Computed values

Within r2SCAN, interstitial carbon complexed with tin on a lattice site (C_i–Sn_C) in diamond (C) (charge state -2) (remark: such values missed their lab check; one k-point can split like atoms by about 0.3 eV) is found to have an initial-state ΔEB(C 1s) w.r.t. perfect crystal (one atom at r = 2.6 Å from defect center, higher-valued of 2 site types at this r) of -2.93 eV, a C 1s binding energy shift from the defect-free crystal in the initial-state approximation, for one atom 3.0 Å from the defect centre (lower value of 2 site types at this distance) of -3.01 eV, an initial-state ΔEB(C 1s) w.r.t. perfect crystal (one atom at r = 3.0 Å from defect center, higher-valued of 2 site types at this r) of -1.68 eV, an average change in carbon 1s binding energy from its perfect-crystal value for 2 atoms 3.1 Å from the defect center (initial-state approximation) of -1.73 eV and a ΔEB(C 1s) w.r.t. perfect bulk (initial-state approx., 1 atom, 3.6 Å from defect center) of -1.29 eV.
Within r2SCAN, Be on Si's site next to Sc on Si's site in 4H-SiC (P63mc) (4H polytype, charge -1, on the Si site with 4 C at 1.88 to 1.89 Å) (remark: such values missed their lab check; HSE06 may give another structure) is found to have a ΔEB(C 1s) w.r.t. perfect bulk (initial-state approx., 1 atom, 1.4 Å from defect center) of 0.35 eV, a C 1s binding energy shift from the defect-free crystal in the initial-state approximation, for one atom 2.4 Å from the defect centre (lower value of 2 site types at this distance) of -1.18 eV, an initial-state ΔEB(C 1s) w.r.t. perfect crystal (one atom at r = 2.4 Å from defect center, higher-valued of 2 site types at this r) of -1.07 eV, an average change in carbon 1s binding energy from its perfect-crystal value for 2 atoms 2.6 Å from the defect center (initial-state approximation) of -1.15 eV, a ΔEB(Si 2p) w.r.t. perfect bulk (initial-state approx., 1 atom, 2.6 Å from defect center) of -0.65 eV and a Si 2p binding energy shift from the defect-free crystal in the initial-state approximation, for one atom 2.7 Å from the defect centre (lower value of 2 site types at this distance) of -0.69 eV.